Simulation summary

When Lu2Cs3Cl9 in R-3c, rhombohedral is calculated with r2SCAN meta-GGA, the net magnetic moment μ is 0.00 μB/atom.
When hafnium digermanide in P-4m2, tetragonal is calculated with r2SCAN meta-GGA, the mass per unit volume is 9.92 g/cm³, the cohesive energy of the solid is 5.10 eV atom⁻¹ and the Fermi-level density of states is 0.372 per eV per atom.
When AlTc2Ti in Fm-3m, cubic is calculated with r2SCAN meta-GGA, the heat of formation is -0.41 eV atom⁻¹.
We ran r2SCAN meta-GGA on the Y2LaB6(10-11) surface in R-3m, rhombohedral and found that its E_surf is 1.36 J/m².